Calculated properties

- NaScIn2Cl6 [R3], neutral point defect V_In (site 1 of 2), simulation box of 30 atoms: DD-RSH-CAM calculated widest gap near the Fermi level 2.454 eV, calculated gap between filled and empty levels 2.059 eV, net spin moment of the cell 1 μB, largest spin moment on one atom 0.487 μB
- ordered In0.4Al0.6P [C2], point defect Ge_In, 1 of 6 replaced: r2SCAN meta-GGA calculated widest gap near the Fermi level 1.589 eV, calculated gap between filled and empty levels 0.157 eV